cubic FeNiRuAl intermetallic (F-43m, #216) by r2SCAN meta-GGA -> magnetic moment per atom 1.14 Bohr magnetons per atom